According to DFT-HSE06, the indium vacancy paired with substitutional tungsten on the indium site in IGZO (InGaZnO₄) (space group P2/m, monoclinic) (Ga and Zn ordered in rows, charge +1, spin 1/2, on the In site with 6 O at a mean 2.19 Å and the In site with 6 O at a mean 2.19 Å, about C1 symmetry, nucleus: In with 6 O at 2.12 to 2.25 Å, 2.22 Å from the atom with the most spin) has an indium-115 quadrupole coupling constant eQV_zz/h of 161 MHz, a quadrupolar asymmetry parameter ηQ of 0.51, a site spin magnetisation (Voronoi-cell integration) of -0.005 electrons, a Ns↑ − Ns↓ in the atom's PAW sphere of -0.004 electrons and a net p-electron spin within the atom's projector augmented-wave sphere of -0.005 electrons. At the DFT-HSE06 level, substitutional calcium on the indium site in bixbyite indium oxide (charge +1, spin 1, on the In site with 6 O at a mean 2.18 Å, about Ci symmetry, nucleus: In with 6 O at 2.12 to 2.32 Å, 4.81 Å from the atom with the most spin, mean of 2 alike) (remark: a lower, rearranged state exists) shows an indium-115 quadrupole coupling constant eQV_zz/h of -91.8 MHz, a quadrupolar asymmetry parameter ηQ of 0.81, a site spin magnetisation (Voronoi-cell integration) of -0.001 electrons, a Ns↑ − Ns↓ in the atom's PAW sphere of -0.002 electrons, a net p-electron spin within the atom's projector augmented-wave sphere of -0.001 electrons and an atomic d spin population ρd (PAW sphere) of 0.002 electrons.